We ran PBE+D3(BJ) on monoclinic W2Mo2S3Se5 (Pm) (+2.4% equibiaxial strain in (001)) (remark: doubtful) and found that its effective mass of electrons is 0.58 mₑ.
We ran DFT-r2SCAN on hexagonal CSi5 (P-6m2) and found that its DOS near E_F (about ±0.4 eV) is 0.104 states/eV per atom.